First-principles data

Q: What does PET-MAD-S 1.6 (machine-learned potential) give for the (11-20) surface of Li2ClBr [P3m1] (8.0 Å film)?
A: The E_surf is 0.2 J m⁻².

Q: What does PET-OMat-S (machine-learned potential) give for a (101̄0) slab of wurtzite CdSe [P6₃mc] (11.2 Å film)?
A: The E_surf is 0.2 J m⁻².

Q: What does GGA-PBE give for a (110) slab of CsCl-type RuTi (8.7 Å film)?
A: The E_surf is 2.6 J m⁻².

Q: What does PET-OMat-S (machine-learned potential) give for a (111) slab of CuAl₃ [Pm3̄m] (9.1 Å film)?
A: The E_surf is 0.7 J m⁻².